crystal	space group	theory	remark	energy of mixing from KBi4O6I and NaBi4O6I in the P6/mmm structure [meV/atom]
KNaBi8O12I2	Immm, orthorhombic	DFT-PBEsol	doubtful: the cell and its end members may not have kept one structure	0.111